- (11-20) VMoN2 surface (space group P-6m2), 7.0 Å film: DFT-PBEsol E_vac − EF 4.38 eV
- (001) NiBi2 surface (space group Pa-3), 9.7 Å film: rev-vdW-DF2 E_vac − EF 4.14 eV
- 1T-TiSSe, two-dimensional crystal, 3 layers: r2SCAN+D3(BJ) E_vac − EF 5.58 eV
- (001) CaNi4Ge6 surface (space group I-42m), 8.7 Å film: DFT-r2SCAN E_vac − EF 4.52 eV
- (11-20) SrPtAs surface (space group P-6m2), 10.6 Å film: DFT-HSE06 E_vac − EF 3.84 eV
- (10-10) ZrOsAs surface (space group P-62m), 11.3 Å film: DFT-HSE06 E_vac − EF 3.86 eV
- AuAgIn, (001) thin film, about 9 Å thick, with Sn for the outermost Au: mBEEF (remark: doubtful) E_vac − EF 4.21 eV
- (100) TiPt7 surface (space group I4/mmm), 7.8 Å film: DFT-r2SCAN E_vac − EF 5.27 eV
- Ti2Pd3Ag (space group P4/mmm), (101) surface, 11.0 Å film: DFT-PBEsol E_vac − EF 4.30 eV
- (110) Ti2NbCN2 surface (space group I4mm), 10.7 Å film: rVV10 E_vac − EF 3.43 eV
- Ca2Sn2AsP (space group P4mm), (110) surface, 8.9 Å film: DFT-r2SCAN (remark: doubtful: the k-mesh, or the interpolation on it, may be too coarse) E_vac − EF 3.67 eV
- Ti2Al (space group Pnma), (100) surface, 10.2 Å film: DFT-HSE06 E_vac − EF 3.76 eV